Computed values

Within r2SCAN+U, BaDy$_{2}$NiO$_{5}$ (Immm, No. 71) (remark: 4f moments left out) is found to have a net magnetization of 0.00 Bohr magnetons per atom.

Within r2SCAN, Lu$_{2}$TiO$_{5}$ (Cmcm, No. 63) is found to have a net magnetization of 0.00 Bohr magnetons per atom.

Fe$_{5}$B$_{2}$ (C2/c, No. 15) was studied in r2SCAN+rVV10, where its net magnetization equals 1.65 Bohr magnetons per atom.

half-Heusler LiMgSb was studied in r2SCAN, where its net magnetization equals 0.00 Bohr magnetons per atom.

Na$_{2}$MnGeO$_{4}$ (Pc, No. 7) was studied in r2SCAN+U, where its net magnetization equals 0.00 Bohr magnetons per atom.

NaV$_{3}$O$_{7}$ (Pmmn, No. 59) was studied in HSE06, where its net magnetization equals 0.00 Bohr magnetons per atom.

TiCd (P4/nmm, No. 129) was studied in PBEsol, where its net magnetization equals 0.00 Bohr magnetons per atom.

Within r2SCAN+U, TlMn$_{2}$S$_{4}$ (P2/m, No. 10) is found to have a net magnetization of 1.00 Bohr magnetons per atom.

PbSnSe$_{2}$ (R$\bar{3}$m, No. 166) was studied in r2SCAN+rVV10, where its net magnetization equals 0.00 Bohr magnetons per atom.

Within HSE06+D3, CuAsS2 (Pnma) is found to have a net magnetization of 0.00 Bohr magnetons per atom.

LiTiSi$_{2}$O$_{6}$ clinopyroxene (C2/c, No. 15) was studied in r2SCAN (remark: the magnetic order is undecided), where its net magnetization equals 0.10 Bohr magnetons per atom.

Within rev-vdW-DF2, SbSeI (antimony selenoiodide) (Pnma, No. 62) is found to have a net magnetization of 0.00 Bohr magnetons per atom.